SrRuO3 (C2/m), at 600 K; r2SCAN; grain-interior phonon thermal conductivity parallel to a at 100 nm grain size 2.2 W/m-K; intragranular κ_lat along the b axis (grain size 100 nm) 7.1 W/m-K; κL ∥ c (within one 100 nm grain) 2.7 W/m-K
cobalt palladium platinum oxide (CoPdPt2O6) (Cmmm), 600 K; r2SCAN+U; grain-interior phonon thermal conductivity parallel to a at 100 nm grain size 5.9 W/m-K; intragranular κ_lat along the b axis (grain size 100 nm) 5.5 W/m-K; κL ∥ c (within one 100 nm grain) 10 W/m-K
copper platinum fluoride (CuPtF6) (P-1), 300 K; r2SCAN; grain-interior phonon thermal conductivity parallel to a at 100 nm grain size 2.6 W/m-K; intragranular κ_lat along the b axis (grain size 100 nm) 2.5 W/m-K; κL ∥ c (within one 100 nm grain) 2.6 W/m-K
K5La4Si4O16F (I-4), at 300 K; r2SCAN; grain-interior phonon thermal conductivity parallel to a at 100 nm grain size 1.4 W/m-K; intragranular κ_lat along the b axis (grain size 100 nm) 1.4 W/m-K; κL ∥ c (within one 100 nm grain) 1.8 W/m-K
Ag2CdSnS4 (I-42m), at 300 K; r2SCAN+rVV10; grain-interior phonon thermal conductivity parallel to a at 100 nm grain size 0.59 W/m-K; intragranular κ_lat along the b axis (grain size 100 nm) 0.59 W/m-K; κL ∥ c (within one 100 nm grain) 0.36 W/m-K
sodium calcium aluminum phosphide (Na3Ca3AlP4) (P63mc), 300 K; r2SCAN; grain-interior phonon thermal conductivity parallel to a at 100 nm grain size 1.4 W/m-K; intragranular κ_lat along the b axis (grain size 100 nm) 1.4 W/m-K; κL ∥ c (within one 100 nm grain) 1.5 W/m-K
copper manganese hafnium sulfide (CuMnHfS4) (Imma), 600 K; r2SCAN; grain-interior phonon thermal conductivity parallel to a at 100 nm grain size 1.6 W/m-K; intragranular κ_lat along the b axis (grain size 100 nm) 1.2 W/m-K; κL ∥ c (within one 100 nm grain) 0.95 W/m-K
molybdenum sulfoselenide (MoSeS) (P-6m2), 600 K; r2SCAN+rVV10; grain-interior phonon thermal conductivity parallel to a at 100 nm grain size 20 W/m-K; intragranular κ_lat along the b axis (grain size 100 nm) 20 W/m-K; κL ∥ c (within one 100 nm grain) 0.33 W/m-K